According to CCSD(T)//PBE0-D3(BJ), the gas-phase reaction Nb(NtBu)(NMe2)3 → Nb(NtBu)(NMe2)2 + NMe2 (remark: not checked against measurements) has a BDE_298 of 354.3 kJ mol⁻¹.

According to r²SCAN+rVV10, trisilylamine adsorbed on fluorinated α-Al2O3(0001), with 15.3 bridging F per nm² (coverage 0.73 per nm², intact) (remark: not checked against measurements) has an E_ads (negative for stable adsorption) of -0.39 eV.

At the optB88-vdW//rev-vdW-DF2 level, the reaction CH3CH(CH3)NCH(O)CHNCH(CH3)CH3* → CH3CH(CH3)NCHCHO* + CH3CH(CH3)N* on Ni(111) (remark: the same calculation in rev-vdW-DF2 missed its lab check) shows a reaction barrier measured from the adsorbed reactant of 0.62 eV.

At the r2SCAN meta-GGA level, an In atom (bonded to 5 O at 2.06 to 2.19 Å) in amorphous In-Ga-Zn oxide (In:Ga:Zn = 2:1:1) (defect-free, quenched sample 5) (remark: such values missed their lab check, which had only other elements; a learned potential made the glass) shows a quadrupole coupling constant C_Q of ¹¹⁵In of 294 MHz and an EFG asymmetry parameter η of 0.43.

At the ωB97M-V//ωB97X-D3(BJ) level, gaseous Ru(OMe)3⁻ (triplet, anion of: trimethoxoruthenium) (remark: a ground state's spin is unsure) shows an electronic energy of the singlet state with respect to the triplet state of 0.09 eV and a relative electronic energy of the quintet state (triplet = 0) of 0.33 eV.

At the r2SCAN meta-GGA level, F on O's site in amorphous In-Ga oxide (In:Ga = 1:1) (remark: a learned potential made the glass; not checked against measurements; the sites that gave a value needn't be typical) shows a width (standard deviation) of the distribution over sites of V_O filling energies (from half a molecule of F₂, charge going from 0 to +1, EF = E_CBM) of 0.42 eV and a width (standard deviation) of the distribution over sites of V_O filling energies (from half a molecule of F₂, charge going from +2 to +1, EF = E_CBM) of 0.60 eV.

At the r²SCAN+rVV10 level, the etch step *IrCl2 + *Cl → IrCl3(g) (the Ir is an adatom, and takes Cl from the terrace) on Ir(111) with 1.0 Cl per nm² on its terrace (1.02 nm² cell) (remark: not checked against measurements; other bonds change too; the initial surface has a lower form; the open-shell product is less sure) shows a reaction energy to the separated products of 4.76 eV.

At the r²SCAN+rVV10 level, polar orthorhombic (Pca21) Hf0.5Zr0.5O2 with Y on 12.5% of the cation sites and W on 6.25% of the cation sites (stress-free, one quasi-random Hf13Zr13Y4W2O64 cell) shows a mean Born effective charge on Y atoms of 4.05 e, a mean Born effective charge on Hf atoms of 5.27 e, a mean Born effective charge on Zr atoms of 5.33 e, a mean Born effective charge on W atoms of 6.57 e and a mean Born effective charge on O atoms of -2.61 e.